Calculated properties

Calculations on an iron dopant on a niobium site in 2H-NbSe2 (on 1 of 8 sublattice sites) with vdW-DF-cx yield a density of states within about 0.4 eV of the Fermi level of 0.562 states/eV per atom, a net spin moment of the cell of 0.002 μB and a largest spin moment on one atom of 0.001 μB.
With PBEsol, we obtain for the (0001) surface of Eu [P63/mmc] (12.2 Å film) (remark: doubtful) a density of states within about 0.2 eV of the Fermi level of 2.013 states/eV per atom.
Calculations on the (10-11) surface of RhPt2Al4 [R-3m] (10.8 Å film) with HSE12s yield a work function of 4.0 eV.
With HSE06, we obtain for the (11-20) surface of HgCd3S2Te2 [P3m1, #156] (10.9 Å thin film) a mean distance to the nearest neighbour of 2.586 Å, a distance between the film's outermost nuclei of 9.677 Å and a shortest distance between two atoms of 2.447 Å.
Calculations on Au3Cu12Zn10Ag2 [Fmm2] (middle pair) with HSE06 (remark: doubtful: it includes the strain energy of another functional's geometry) yield an interaction energy of the pair (negative for attraction) of -0.113 eV.
With AM05, we obtain for GaNi2Sc2Si [C2/m, #12] (remark: doubtful: it includes the strain energy of another functional's geometry) an energy of mixing from ScNiGa and ScNiSi in the Imma structure of 8.936 meV/atom.
Calculations on a magnesium dopant on a molybdenum site in WC-type MoC (on 1 of 18 sublattice sites) with PBEsol yield a density of states within about 0.4 eV of the Fermi level of 0.329 states/eV per atom.
Calculations on a neutral missing zirconium atom in Zr2BiNaO6 [C2/m, #12] (periodic cell with 30 atoms) with PBEsol (remark: doubtful) yield a calculated widest gap near the Fermi level of 1.823 eV.
With v2-sregTM, we obtain for PbBaCl4 [P4/mmm, #123] an electron effective mass of 0.46 m_e.
Calculations on Sb substituting for Zr in reidite (ZrSiO4) [I41/a] (1 in 4) with LMBJ yield a net spin moment of the cell of 1 μB and a largest spin moment on one atom of 0.344 μB.
Calculations on Br substituting for Te in SbTeI [C2/m] (1 in 12) with r2SCAN+D3(BJ) yield a lattice constant a of 13.74 Å, a lattice constant b of 4.322 Å, a lattice constant c of 9.347 Å, a mean distance from the doped site to its 3 nearest neighbours of 3.022 Å and a change in volume per atom of 0.012 %.
With HSE06, we obtain for Cd substituting for Al (site 2 of 2) in InAl2B2As5 [Cm] (1 in 6) a calculated widest gap near the Fermi level of 0.290 eV and a calculated gap between filled and empty levels of 0.000 eV.